DFT results

When crystalline InGaZnO4 (R3m) at a substitutional Se doping level of 1.4×10²¹/cm³ (Ga-site fraction 11.1%) (non-SOC calculation, crystal with distinct Ga and Zn layers, ordered array of charge-neutral dopants, local symmetry C_s, undoped lattice constants from r2SCAN) is calculated with LAK on r2SCAN geometries (remark: not checked against measurements; another form is close in energy, and other methods may prefer it), the ΔE_VBM (doped minus undoped, host cores aligned) is -0.010 eV, the band-unfolding weight of the VBM state is 81 %, the Se contribution to the valence band maximum is 0.5 %, the VBM exchange splitting ΔE_ex (minority − majority) is 0.010 eV, the CBM energy of the doped crystal relative to the pristine CBM, after alignment at the host cores is 0.374 eV and the Bloch character retained by the conduction band edge is 78 %.
When Si2H6 adsorbed on a silicon-terminated CoSi2(111) slab precovered with 9.9 chlorine atoms per nm² (surface cell area 1.12 nm²) is calculated with rev-vdW-DF2 (remark: the surface itself rearranges; the layer has a lower arrangement that the search missed; may include a further rebuilding of the surface), the q_ads (Bader) is 0.01 e, the adsorbate-induced work function change is 0.03 eV and the top harmonic vibrational frequency of the adsorbed species is 2173 cm⁻¹.
When an In atom (bonded to 5 O; 3.76 Å from the defect) at an O vacancy holding one H (charge -1; as H on metal; the missing O was bonded to 1 In and 3 Ga; nearest metals In at 1.5 Å, Ga at 1.7 Å, Ga at 2.1 Å, Ga at 2.7 Å and Ga at 3.0 Å) in amorphous In-Ga mixed oxide with a molar In-to-Ga ratio of 1:1 is calculated with LAK on r2SCAN geometries (remark: such values missed their lab check, which had only other elements; a learned potential made the glass; metals trap two of the electrons, and in HSE06 such forms are almost never as stable as charge +1; includes a lasting rearrangement of the glass), the ¹¹⁵In NQCC (C_Q) is -104 MHz.
We ran HSE06 at r2SCAN's lattice on a complex of titanium substituting for silicon and interstitial nitrogen (Ti(Si)–N(i)) in 4H-silicon carbide (P6_3mc) (4H polytype, charge +2, Cs symmetry, local vibrational mode: the only one, mainly a stretch of C-N) and found that its harmonic vibrational frequency is 1629 cm⁻¹.
When the etch step (*Ge)2(*GeCl)GeCl + H2O(g) → (*Ge)2GeCl(OH) + *GeHCl (H2O breaking the Ge-Ge dimer bond) on Ge(100)-(2×1), with one Cl on each dimer atom (1.28 nm² cell) is calculated with HSE06-D3(BJ)//r2SCAN+rVV10 (remark: not checked against measurements), the adsorption energy ΔE_ads of the unreacted species (more negative = more strongly bound) is -0.51 eV.
We ran transition-state theory on ωB97M-V//r2SCAN+rVV10 on the reaction Ga(C2H5)3(g) → Ga(C2H5)2* + C2H5* (dissociative adsorption; Ga(C2H5)2 goes to the As atom and C2H5 to the In atom) at two bonded surface atoms (bare In and bare As) on bare InAs(110) surface (1.57 nm² surface cell) (remark: r2SCAN+rVV10 missed its lab check on barriers; a higher saddle may lie on the way; a lower path may exist) and found that its log₁₀ of the first-order rate constant for reaction from the adsorbed state, in s⁻¹, at 400 °C is 8.2, its log₁₀ of the first-order rate constant for reaction from the adsorbed state, in s⁻¹, at 550 °C is 8.9 and its log₁₀ of the first-order rate constant for reaction from the adsorbed state, in s⁻¹, at 700 °C is 9.4.
When the surface step Ir(COD)* → Ir(cyclo[CCH2CH2CHCHCH2CH2CH])* + H* on Ir(100) (cod: 1,5-cyclooctadiene) is calculated with harmonic transition-state theory on r2SCAN+rVV10//rev-vdW-DF2 (remark: the same calculation in rev-vdW-DF2 missed its lab check on barriers), the lg(k_fwd/s⁻¹) at 200 °C is 9.3, the lg(k_fwd/s⁻¹) at 300 °C is 9.9, the lg(k_fwd/s⁻¹) at 400 °C is 10.3 and the log10 of the site-normalized backward rate constant in s⁻¹ at unit coverages, 300 °C is 5.0.
We ran r2SCAN+rVV10 on rev-vdW-DF2 geometries on an ordered monolayer of the alcohol C10H5F17O (R-OH → RO* + ½ H2, R = 1H,1H,2H,2H-perfluorodecyl) on bare RuAl(110) (3.19 molecules per nm², 2 per cell) (remark: this kind of calculation missed its lab check; r2SCAN+rVV10's magnetism here may be an artefact; such changes were mostly too negative) and found that its work function change upon coating is -0.15 eV.
We ran HSE06//r2SCAN+rVV10 on the reaction F(g) → F(surface) on Si(111), with one F on each top Si atom, after adsorbing 3.5 F per nm² (1.15 nm² cell) (remark: r2SCAN+rVV10 missed its lab check on metals; a rebuilt layer, which a real surface needn't reach) and found that its average reaction energy from zero to this coverage is -4.42 eV.
We ran r²SCAN on tetragonal tantalum trialuminide (TaAl3) (I4/mmm) (D022 structure, uniaxial tension along [100] at a constant hydrostatic tension of 2 GPa, all other stress components relaxed, stress and strain measured from the hydrostatic state) and found that its transverse strain ε_⊥ orthogonal to [010] and the load under an applied tensile strain of 1% is -0.1 %, its transverse strain ε_⊥ orthogonal to [010] and the load under an applied tensile strain of 2.5% is -0.3 %, its transverse strain ε_⊥ orthogonal to [010] and the load under an applied tensile strain of 5% is -0.4 %, its transverse strain ε_⊥ orthogonal to [010] and the load under an applied tensile strain of 7.5% is -0.5 %, its transverse strain ε_⊥ orthogonal to [010] and the load under an applied tensile strain of 10% is -0.5 % and its transverse strain ε_⊥ orthogonal to [010] and the load under an applied tensile strain of 12.5% is -0.3 %.
When Nb on Zr's site next to Si on Zr's site in monoclinic ZrO2 (P21/c) (charge -1, spin 1, about C1 symmetry, nucleus: Si with 4 O at 1.65 to 1.69 Å, part of the defect, 3.6 Å from the atom with the most spin) is calculated with r2SCAN on HSE06 geometries, the N↑ − N↓ in the atom's Voronoi cell is 0.009 electrons.
When the splitting of CH2CH2N(CH2)CH2* into CH2CH2NCH2* and CH2* on the Ni2Al3(10-11) surface with aluminum as the outermost layer is calculated with harmonic transition-state theory on RPBE//rev-vdW-DF2, the lg(k_fwd/s⁻¹) at 200 °C is -1.0, the lg(k_fwd/s⁻¹) at 300 °C is 1.7, the lg(k_fwd/s⁻¹) at 400 °C is 3.5 and the log10 of the site-normalized backward rate constant in s⁻¹ at unit coverages, 300 °C is -5.6.
We ran HSE06-D3(BJ)//r2SCAN+rVV10 on the reaction O-Si(NCO)3* + H2O → O-Si(NCO)2(OH)* + HNCO (co-reactant's ligand exchange; following O-H* + Si(NCO)4 → O-Si(NCO)3* + HNCO; the grafted Si is bonded to one O of the surface) on SiO2 (amorphous, OH coverage 4.1 nm⁻²) (1.45 nm² supercell) (remark: r2SCAN+rVV10 missed its lab check on barriers; a higher saddle may lie on the way; one patch of a glass that a learned potential made) and found that its E_act (adsorbed reactants → TS) is 0.93 eV, its TS energy relative to isolated reactants is 0.43 eV and its reverse barrier height measured from the adsorbed product state is 1.26 eV.
We ran PBE0-D3(BJ)//ωB97X-D3(BJ) on the product complex of the gas-phase protolysis RuHCl(CO)3 + H2 → RuH2(CO)3 + HCl (singlet) (remark: not checked against measurements) and found that its H − H(separated reactants) at 298 K is 30.1 kJ/mol.
We ran DFT-LDA on O-deficient orthorhombic Pca2_1 HfO2 with uncompensated vacancies on 3.12% of the O sites (film normal (001), -2% biaxial strain, Hf32O62 supercell, collective polarization reversal through Pbcm (No. 57), oxygen crossing the cation planes) (remark: the same calculation in r2SCAN+rVV10 missed its lab check; real films switch at far lower fields) and found that its E_c (intrinsic, max. path slope, forward) is 21.2 MV/cm and its backward-switching intrinsic E_c, from the steepest gradient of the energy–polarization path is 21.1 MV/cm.
When the bond scission of adsorbed CHCHCHCCHCH that gives CHCHCCHCHC* and H* on rhodium (100) is calculated with harmonic transition-state theory on RPBE//rev-vdW-DF2, the lg(k_fwd/s⁻¹) at 200 °C is 7.8, the lg(k_fwd/s⁻¹) at 300 °C is 8.8, the lg(k_fwd/s⁻¹) at 400 °C is 9.5 and the log10 of the site-normalized backward rate constant in s⁻¹ at unit coverages, 300 °C is 6.5.
We ran r²SCAN on Mo replacing Ti at the (131) twin boundary in C54-phase TiSi2 (substituting on the most open Ti site, one solute atom per 0.73 nm², with a the shortest axis and c the longest) (remark: not checked against measurements) and found that its energy change on moving the solute from a substitutional site in bulk TiSi2 to the segregation site is 0.47 eV.
We ran r²SCAN on a bismuth substitutional on aluminum in α-Al₂O₃ (R3̄c) (net spin 1 μB at charge -1 and 0 μB at charge -2) (remark: such values missed their lab check) and found that its FWHM at 0 K of the luminescence from hole capture by a centre of charge -2 is 0.67 eV.
When Hf0.5Zr0.5O2 in the centrosymmetric, antipolar orthorhombic Pbca structure (coherent with the (101) plane of the polar phase at 0% biaxial strain, in its own most stable orientation, one SQS supercell (Hf16Zr16O64)) is calculated with GGA-PBEsol (remark: not checked against measurements), the ΔE vs. polar Pca21 film is -12.9 meV per formula unit.
We ran r²SCAN on a complex of fluorine substituting for oxygen and gallium substituting for magnesium (F(O)–Ga(Mg)) in B1 magnesium oxide (charge state 0) (remark: such values missed their lab check, which had only other elements) and found that its Mg 2p core-electron binding energy shift ΔCEBE referenced to defect-free bulk (initial-state model, mean of 4 atoms at a distance of 2.3 Å from the defect centre) is 0.44 eV and its initial-state shift in Mg 2p core-electron binding energy (ΔCEBE) from its perfect-crystal value, for a single atom 3.1 Å from the defect center is -0.08 eV.
When an In atom (bonded to 5 O; 3.12 Å from the defect) at interstitial H (charge +1; as a hydroxyl; nearest metals Zn at 2.4 Å, Ga at 2.5 Å, In at 2.6 Å, In at 2.8 Å and In at 2.9 Å) in a-In–Ga–Zn–O with cation ratio In:Ga:Zn = 4:1:1 is calculated with r²SCAN (remark: such values missed their lab check, which had only other elements; a learned potential made the glass), the ¹¹⁵In NQCC (C_Q) is 105 MHz and the quadrupole asymmetry parameter η is 0.71.
We ran r2SCAN on PBEsol geometries on a-Mo60N15O25 (melt-and-quench method) (remark: a learned potential made the glass) and found that its density of states at the Fermi level is 0.45 states/(eV atom).
When an O vacancy near the nitrided SiO2/4H-SiC interface (polar faces) (2.3 Å into the amorphous SiO2 from interface 1, the Si face, (0001), of 4H-SiC against nitrided SiO2, total charge 0, reaction: among the atoms of Si-Si + HF, a step that breaks Si-Si and F-H and forms Si-H, Si-H and Si-F) is calculated with RPBE + transition-state theory with a kT/h prefactor (remark: one path at one site in one model; a more direct path may be much lower; not checked against measurements), the log10(k_forward [s⁻¹]), ZPE included, at 125 °C is -7.5, the log10(k_forward [s⁻¹]), ZPE included, at 400 °C is 1.0, the decadic logarithm of the ZPVE-corrected rate constant of the reverse reaction in s⁻¹ at 125 °C is -1.7 and the decadic logarithm of the ZPVE-corrected rate constant of the reverse reaction in s⁻¹ at 400 °C is 4.5.
When one impact of a neutral 50 eV Ar atom on free sheet of graphene (incident along the normal, on a line that passes 0.76 Å from C at the top and 0.86 Å from C at the top, slab at 0 K, at the moment of the greatest force on the projectile) is calculated with r²SCAN (remark: not checked against measurements; one trajectory, not a mean), the potential energy V (zero for the slab at rest with the projectile far away) is 22.36 eV.